DFT results

[DFT-LDA] CaCu2S2 (11-20) surface [P-3m1], film thickness 11.5 Å: electron affinity = 3.3 eV
[DFT-LDA] GeSc2Te (11-20) surface [P6_3/mmc], film thickness 4.0 Å: electron affinity = 4.7 eV